crystal  symmetry  case  method  lattice contribution to the thermal conductivity at room temperature, maximized over direction (Boltzmann equation, r2SCAN functional) [W/m-K]  mean κ_lat at room temperature with no phonon–isotope scattering (r2SCAN phonon BTE) [W/m-K]  four-phonon scattering rate of heat-carrying phonons normalized to their total rate at room temperature (Boltzmann equation, r2SCAN functional) [%]  r2SCAN BTE mean free path Λ_50 at 50% thermal conductivity accumulation at room temperature [nm]  κ_L along a at room temperature (BTE, r2SCAN) [W/m-K]  κ_ph(300 K) parallel to b from the Peierls–Boltzmann equation at the r²SCAN level [W/m-K]
BeCN2  Cmc21  temperature: 300  r2SCAN meta-GGA  140.14  89.49  5.1  80.3  54.97  72.67